- ZrTaNbMo3C6 (Pm): GGA-PBEsol (remark: doubtful: the cell and its end members may not have kept one structure) enthalpy of mixing ΔH_mix from the P2/m end members ZrTa2Mo3C6 and ZrNb2Mo3C6 -0.480 meV atom⁻¹